DFT results

At the PBE+D3(BJ) level, the (0001) β-Si3N4 surface (P63/m) (slab thickness = 4.4 Å) shows an electron affinity χ of 4.65 eV. Experimentally, Si3N4 (amorphous) has an electron affinity of 2 eV.

According to rev-vdW-DF2, a 2D slab of tungstenite (WS2) (P63/mmc) (1-layer slab) has a cleavage energy Ecl of 0.37 J/m^2.

According to r²SCAN+D3(BJ), a sheet of BiTeI (P63mc) (4 layers) has an avg. NN distance rNN of 3.117 Å, a thickness d from the bottommost to the topmost atom of 25.01 Å and an average interlayer distance d of 7.074 Å.

At the DFT-PBEsol level, Mn substituting for Mo in intermetallic TiMo (Pm-3m) (1/16 substitution) shows an energy of substitution of -0.18 eV.